Crystal & Space group & System & Theory & Remark & ²⁹Si isotropic hf coupling (A$_{xx}$ + A$_{yy}$ + A$_{zz}$)/3 [MHz] & Axial component b of the ²⁹Si hyperfine tensor (A∥ = a + 2b) [MHz] \\
\hline
diamond cubic Si & - & Mg on a lattice site, charge -1, spin 1/2, about C3v symmetry, nucleus: Si with 4 Si at 2.32 to 2.36 Å, 2.32 Å from the atom with the most spin, mean of 3 alike & HSE06 & rough, as it's sensitive to the k-mesh; the isotropic part lacks core polarization & 5.88 & -2.31 \\
4H-SiC & P63mc & interstitial C next to interstitial C, 4H polytype, charge +1, spin 1/2, about Cs symmetry, nucleus: Si with 4 C at 1.86 to 1.89 Å, 2.8 Å from the atom with the most spin & r2SCAN on HSE06 geometries & the isotropic part lacks core polarization & -36.9 & -4.36 \\
alpha-quartz SiO$_{2}$ & P3$_{2}$21 & substitutional F impurity at the O site next to H at an interstitial site, charge -1, spin 1/2, about C1 symmetry, nucleus: Si with 3 O at 1.64 to 1.66 Å, 1 H at 1.82 Å and 1 Si at 2.58 Å, with the most spin & PBEsol on HSE06 geometries & this charge is never the stable one; the isotropic part lacks core polarization & -747 & -34.0 \\
sinoite (Si$_{2}$N$_{2}$O) & - & O-on-N antisite defect next to a vacancy on the Si sublattice, charge -2, spin 1/2, about C1 symmetry, nucleus: Si with 2 O at 1.65 to 1.67 Å and 2 N at 1.66 to 1.75 Å, part of the defect, 1.66 Å from the atom with the most spin & DD-PBE0 on HSE06 geometries & the isotropic part lacks core polarization & 24.2 & -2.63 \\
β-Si$_{3}$N$_{4}$ & - & Fe at an interstitial site, charge +2, spin 2, about Ci symmetry, nucleus: Si with 4 N at 1.70 to 1.77 Å, 2.83 Å from the atom with the most spin, mean of 2 alike, the lower in isotropic coupling's size of 2 such & r2SCAN on HSE06 geometries & the isotropic part lacks core polarization & 0.34 & -0.63 \\
zinc-blende Si$_{0.5}$Ge$_{0.5}$ & F$\bar{4}$3m & Fe at an interstitial site, an ordered alloy, charge 0, spin 1, about Td symmetry, nucleus: Si with 4 Ge at 2.39 to 2.40 Å, 4.61 Å from the atom with the most spin, mean of 12 alike & DD-PBE0 on HSE06 geometries & the isotropic part lacks core polarization & -3.46 & -0.50 \\